Calculated properties

[hybrid DFT (HSE06)] Na2TlNbO4 [I-42m]: calculated smallest direct gap = 4.710 eV
[DD-r2SCANH] Cs2Na3LiF6 [C2]: calculated smallest direct gap = 11.53 eV
[DD-RSH-CAM] NaNO3 [R-3c], in the AgNO3 lattice: calculated smallest direct gap = 9.867 eV
[hybrid DFT (HSE06)] Sr3Al2As4 [C2/c], +0.75% (100) biaxial strain: calculated smallest direct gap = 1.842 eV